Computed values

| Formula | Case | Functional | Remark | Molecular adsorption energy (negative if bound) [eV] |
|---|---|---|---|---|
| clean (0001) facet of Ru | tricarbonyl(trimethylenemethane)ruthenium adsorbed on a full inhibitor layer of butylphosphonic acid (bound by BuPO3H2 → PC4H10O3* + ½ H2; 5.7 per nm²), less one molecule per cell,, 1.57 nm² cell | r2SCAN+rVV10 | not checked against measurements; the reference layer relaxed to a lower form | -0.49 |